* alpha-gallium oxide (R-3c), Si(Ga), defects of charge +1 at 1×10²⁰ cm⁻³, no scattering by free electrons or holes, mean over crystal directions: r2SCAN + T-matrix and Boltzmann transport (remark: this method missed its lab check on dopants that give free carriers; the defect's scattering is probably a little low) kL (T = 300 K, boundary scattering length 20 nm) 5.64 W m-1 K-1, kL (T = 300 K, boundary scattering length 100 nm) 8.69 W m-1 K-1, kL (T = 300 K, boundary scattering length 1000 nm) 12.9 W m-1 K-1
* TiCl4 adsorbed on the amorphous HfO2 surface carrying 6.7 OH per square nanometre, coverage 0.84 × 10¹⁴ cm⁻², molecular state: RPA+rSE@PBEsol//r2SCAN+rVV10 (remark: not checked against measurements; one small patch, and a learned potential made the glass; a bond of the surface opens) E_slab+ads − E_slab − E_ads,free -2.21 eV
* amorphous InGaZnO4 of low density (5.24 g/cm³), O atom (bonded to 2 In and 2 Zn; 3.63 Å from the defect) at interstitial H (charge -1; as a hydroxyl; nearest metals Ga at 2.5 Å, In at 2.6 Å, In at 2.8 Å, In at 2.8 Å and In at 3.1 Å): LAK on r2SCAN geometries (remark: such values missed their lab check; a learned potential made the glass; metals trap two of the electrons, and in HSE06 such forms are almost never as stable as charge +1) ¹⁷O quadrupolar coupling constant C_Q -2.05 MHz
* H-terminated Si(110), reaction SiH4(g) + H* → SiH3* + H2(g) (exchange with a surface group; the molecule's Si atom gives one of its own H atoms to the leaving group, and takes the surface's) at a surface Si atom, A = 1.25 nm² per surface cell: transition-state theory on ωB97M-V//r2SCAN+rVV10 with a CCSD(T) cluster correction (remark: not checked against measurements) log rate (base 10, s⁻¹ per free site) with the gas at 1 Torr as the initial state, at 400 °C -12.2, log rate (base 10, s⁻¹ per free site) with the gas at 1 Torr as the initial state, at 600 °C -8.0, log rate (base 10, s⁻¹ per free site) with the gas at 1 Torr as the initial state, at 800 °C -5.3, log rate (base 10, s⁻¹ per free site) with the gas at 1 Torr as the initial state, at 1000 °C -3.5
* dissociation of adsorbed Ta(CH3O)2(NH) to adsorbed Ta(CH3O)2 and NH on N-terminated ε-TaN(10-11): optB88-vdW//rev-vdW-DF2 (remark: this method puts whole depositions too far uphill) reaction energy with each species adsorbed separately 0.46 eV
* CH2CCHCCH + O → CHCCHCCH + OH reaction with all species adsorbed on Mo(110): optB88-vdW//rev-vdW-DF2 (remark: the same calculation in rev-vdW-DF2 missed its lab check) activation energy relative to the separately adsorbed reactants 1.39 eV
* hafnon (hafnium silicate), (v(O)–v(O)) defect complex, charge 0, atom: Si with 2 O at 1.70 Å, 1.5 Å from the defect: HSE06 ΔSCF on r2SCAN geometries (remark: such values missed their lab check; the frozen core may make Si's shifts 10 to 20% too large) ΔEB(Si 2p) relative to the perfect crystal -1.98 eV
* polar o-ZrO2 with 6.25% of the cations replaced by Yb and 1.56% of the O sites left vacant as compensation, cell and ions relaxed to zero stress, single Zr30Yb2O63 SQS cell, single-domain state, 1 along the long axis, 3 along P measured from the fluorite phase: HSE06 (remark: not checked against measurements) elastic constant C11 338 GPa, elastic constant C22 390 GPa, elastic constant C33 390 GPa, elastic constant C23 130 GPa, elastic constant C13 102 GPa, elastic constant C12 134 GPa